iridium (Ir) (Fm3̄m), randomly distributed substitutional Ti on Ir sites, 12.0 for every 100 atomic sites of the perfect crystal / DFT-PBEsol / typical distance from Ti to the nearest Ti: 2.86 Å / typical distance from Ti to the nearest Ir: 2.64 Å / typical distance from Ir to the nearest Ir: 2.68 Å
elemental ruthenium (Ru) (P6₃/mmc), randomly distributed substitutional Ti on Ru sites, 12.0 for every 100 atomic sites of the perfect crystal / DFT-PBEsol / typical distance from Ti to the nearest Ti: 2.80 Å / typical distance from Ti to the nearest Ru: 2.59 Å / typical distance from Ru to the nearest Ru: 2.61 Å